Simulation summary

CdZn4Se3Te2(11-20) (R3m, No. 160), 8.3 Å thick by DFT-PBEsol -> ionization potential 5.46 eV
Ga2TeSe (P63mc, No. 186), neutral antisite selenium on the tellurium sublattice (SeTe), 32-atom cell, μ_i = μ_i(pure element) by SevenNet-l3i5+D3(BJ) (machine-learned potential) -> formation enthalpy -0.59 eV
HfAuGa(11-20) (P-6m2, No. 187), 4.5 Å thick by vdW-DF2 -> E_vac − E_F 4.44 eV
WMo(010) (Cmmm, No. 65), 13.4 Å thick by DFT (LDA) (remark: doubtful: it includes the strain energy of another functional's geometry) -> E_surf 3.40 J/m²